Crystal  System  Method  Remark  Result
amorphous phase of SrTiO<sub>3</sub>  reaction Sr-O + H2 → Sr-H + H-O of one molecule with one Sr-O bond, at one 2.48 Å bond picked as typical, with the attacked Sr bonded to 6 O, and the leaving O to 1 Ti and 3 Sr at angles of 99°, 110° and 149° to the bond, at the transition state  r²SCAN+rVV10  a learned potential made the glass; other bonds change too; reducing the cations instead may be far more favourable; the attacked bond doesn't fully break  imaginary vibrational frequency with the remaining glass atoms frozen 313 cm⁻¹; leaving-group distance d(Sr–O_lg) at the attacked Sr 3.25 angstrom; distance of the molecule's attacking hydrogen atom from the attacked strontium atom 2.41 angstrom; H(attacking)–H(transferred) distance 1.56 angstrom; distance between the leaving-group oxygen and the transferring hydrogen 0.97 angstrom
amorphous GeSe  reaction Ge-Ge + H2S → Ge-SH + H-Ge of one molecule with one Ge-Ge bond, at one 2.6 Å bond picked for a low transition state, with the attacked Ge bonded to 2 Se and 1 Ge, and the leaving Ge to 2 Se and 2 Ge at angles of 103°, 110° and 127° to the bond, at the transition state  r²SCAN+rVV10  a learned potential made the glass; other bonds change too  imaginary vibrational frequency with the remaining glass atoms frozen 565 cm⁻¹; distance between the attacked and leaving Ge atoms 2.99 angstrom; distance from the molecule-derived S to the attacked Ge site 2.45 angstrom; separation of the migrating hydrogen from the molecule-derived sulfur 1.77 angstrom; distance between the leaving-group germanium and the transferring hydrogen 1.73 angstrom
amorphous SiBCN network in which 8% of the atoms are hydrogen (simulation cell Si<sub>28</sub>B<sub>24</sub>N<sub>54</sub>C<sub>8</sub>H<sub>10</sub>)  reaction B-N + HBr → B-Br + H-N of one molecule with one B-N bond, at one 1.43 Å bond picked as typical, with the attacked B bonded to 2 N and 1 C, and the leaving N to 2 B and 1 Si at angles of 107° and 120° to the bond, at the transition state  r²SCAN+rVV10  the glass is a bond-switching model; the highest of 2 saddles; the attacked bond doesn't fully break  imaginary vibrational frequency with the remaining glass atoms frozen 100 cm⁻¹; leaving-group distance d(B–N_lg) at the attacked B 1.47 angstrom; distance from the molecule-derived Br to the attacked B site 3.08 angstrom; separation of the migrating hydrogen from the molecule-derived bromine 1.54 angstrom; distance between the leaving-group nitrogen and the transferring hydrogen 1.71 angstrom
carbon-bridged OSG (SiCOH) with bridging CH<sub>2</sub>:O = 1:3 (model Si<sub>32</sub>C<sub>16</sub>O<sub>48</sub>H<sub>32</sub>)  reaction Si-O + CH3OH → Si-OCH3 + H-O of one molecule with one Si-O bond, at one 1.64 Å bond picked for a low product, with the attacked Si bonded to 3 O and 1 C, and the leaving O to 2 Si at an angle of 135° to the bond, at the transition state  r²SCAN+rVV10  the glass is a bond-switching model  imaginary vibrational frequency with the remaining glass atoms frozen 302 cm⁻¹; leaving-group distance d(Si–O_lg) at the attacked Si 1.98 angstrom; distance from the molecule-derived O to the attacked Si site 1.84 angstrom; separation of the migrating hydrogen from the molecule-derived oxygen 1.32 angstrom; distance between the leaving-group oxygen and the transferring hydrogen 1.10 angstrom